Simulation summary

Compound	Case	Theory	Remark	Result
clean rutile SnO2(110)	ordered monolayer of the sulfonic acid C4H10O3S (R-SO3H → RSO3* + H*, R = butyl, H* on a surface anion), 2.33 molecules per nm², 1 per cell	rev-vdW-DF2	not checked against measurements; sensitive to the slab's thickness	energy change per molecule on reaction of the gas with the uncoated surface (negative if energy is released) -3.23 eV; area-normalized reaction energy with respect to the uncoated substrate and the vapor (negative values favorable) -7.5 eV/nm²
bare Al(111)	ordered monolayer of the phosphonic acid C4H11O3P (R-PO(OH)2 → RPO3* + H2, R = butyl), 4.84 molecules per nm², 1 per cell	r2SCAN+rVV10 on rev-vdW-DF2 geometries	not checked against measurements; a thicker slab binds a little more weakly; the molecules pull a cation off the surface, and may etch it	energy change per molecule on reaction of the gas with the uncoated surface (negative if energy is released) -4.30 eV
bare (111)-oriented iridium surface	ordered monolayer of the thiol C7H8S (R-SH → RS* + ½ H2, R = benzyl), 5.24 molecules per nm², 2 per cell	r2SCAN+rVV10 on rev-vdW-DF2 geometries	not checked against measurements; a thicker slab probably binds a little more strongly	energy change per molecule on reaction of the gas with the uncoated surface (negative if energy is released) -2.15 eV
bare (111)-oriented rhodium surface	ordered monolayer of the thiol C11H25NS (R-SH → RS* + ½ H2, R = 11-aminoundecyl), 5.36 molecules per nm², 1 per cell	BEEF-vdW on rev-vdW-DF2 geometries	not checked against measurements	energy change per molecule on reaction of the gas with the uncoated surface (negative if energy is released) -2.31 eV; φ (uncoated substrate) 5.36 eV
bare (111)-oriented gold surface	ordered monolayer of the carboxylic acid C12H24O3 (R-COOH → RCOO* + ½ H2, R = 11-hydroxyundecyl), 3.92 molecules per nm², 2 per cell	optB88-vdW on rev-vdW-DF2 geometries	not checked against measurements; without the herringbone reconstruction	energy change per molecule on reaction of the gas with the uncoated surface (negative if energy is released) -1.18 eV
bare (111)-oriented nickel surface	ordered monolayer of the carboxylic acid C13H23F3O2 (R-COOH → RCOO* + ½ H2, R = 12,12,12-trifluorododecyl), 3.21 molecules per nm², 1 per cell	BEEF-vdW on rev-vdW-DF2 geometries	not checked against measurements	energy change per molecule on reaction of the gas with the uncoated surface (negative if energy is released) -1.43 eV; φ (uncoated substrate) 5.28 eV
unfunctionalized NiAl(110)	ordered monolayer of the phosphonic acid C6H7O3P (R-PO(OH)2 → RPO3* + H2, R = phenyl), 4.33 molecules per nm², 2 per cell	BEEF-vdW on rev-vdW-DF2 geometries	not checked against measurements	energy change per molecule on reaction of the gas with the uncoated surface (negative if energy is released) -2.15 eV; φ (uncoated substrate) 4.89 eV
bare (100)-oriented copper surface	ordered monolayer of the phosphonic acid C11H23O3P (R-PO(OH)2 → RPO3H* + ½ H2, R = undec-10-enyl), 3.94 molecules per nm², 1 per cell	optB88-vdW on rev-vdW-DF2 geometries	not checked against measurements	energy change per molecule on reaction of the gas with the uncoated surface (negative if energy is released) -2.94 eV
bare (110)-oriented tantalum surface	ordered monolayer of the carboxylic acid C8H8O2 (R-COOH → RCOO* + ½ H2, R = benzyl), 5.21 molecules per nm², 2 per cell	rev-vdW-DF2	not checked against measurements; a carboxylate has bent over, and binds through its carbon too	energy change per molecule on reaction of the gas with the uncoated surface (negative if energy is released) -3.22 eV; area-normalized reaction energy with respect to the uncoated substrate and the vapor (negative values favorable) -16.8 eV/nm²
bare (111)-oriented platinum surface	ordered monolayer of the amine C4H11N (R-NH2 → RNH2*, R = butyl), 4.28 molecules per nm², 2 per cell	BEEF-vdW on rev-vdW-DF2 geometries	not checked against measurements	energy change per molecule on reaction of the gas with the uncoated surface (negative if energy is released) -0.82 eV; φ (uncoated substrate) 5.92 eV
unfunctionalized GaN(10-10)	ordered monolayer of the thiol C12H23F3S (R-SH → RS* + H*, R = 12,12,12-trifluorododecyl, H* on a surface anion), 2.43 molecules per nm², 2 per cell	rev-vdW-DF2	not checked against measurements	energy change per molecule on reaction of the gas with the uncoated surface (negative if energy is released) -3.61 eV; area-normalized reaction energy with respect to the uncoated substrate and the vapor (negative values favorable) -8.8 eV/nm²
bare (0001)-oriented cobalt surface	ordered monolayer of the phosphonic acid C7H9O3P (R-PO(OH)2 → RPO3H* + ½ H2, R = benzyl), 4.76 molecules per nm², 2 per cell	BEEF-vdW on rev-vdW-DF2 geometries	not checked against measurements	energy change per molecule on reaction of the gas with the uncoated surface (negative if energy is released) -1.43 eV; φ (uncoated substrate) 5.14 eV